[HSE06] B_Si–H near the SiO2-on-Si(001) interface, model 2, 0.6 Å into the amorphous SiO2 from interface 1 (remark: one site in one model; not checked against measurements): E_b (positive if bound) vs. H_i at a depth of 7.0 Å in Si, at E_F = E_v(Si) = 1.37 eV, E_bind w.r.t. interstitial H lying 7.0 Å into the Si (mid-gap Fermi energy in Si, positive for exothermic binding) = 2.20 eV, BE vs. interstitial H at depth 7.0 Å in Si (E_F at Si CB edge, positive = bound) = 1.85 eV
[r2SCAN+rVV10] MoO2Cl2 adsorbed on Ge(111), with one H on each top Ge atom, coverage 0.80 per nm², intact (remark: not checked against measurements): electronic adsorption energy ΔE_ads, exothermic negative = -0.33 eV
[r2SCAN ΔSCF on r2SCAN+rVV10 geometries] hydroxylated monoclinic ZrO2 (-111) facet with 4.5 μ-OH groups per nm², N atom (bonded to H, N and C; donating an H bond to O) of intact adsorbed benzotriazole, coverage 0.75 per nm² (remark: its lab check passed, but had no case like this; at best metastable, as a reacted form is lower; a bond of the surface opens): N 1s BE (vs. E_vac of the adsorbate-free surface, one-point calibration to experiment) = 405.40 eV
[ωB97M(2) with measured sublimation enthalpies] the reaction Mo(N(CH3)2)4(g) → Mo(s) + 8/3 CH3NCH2(g) + 2/3 N2(g) + 8/3 CH4(g) (remark: the same calculation in ωB97M-V missed its lab check): 298 K reaction enthalpy = -0.93 eV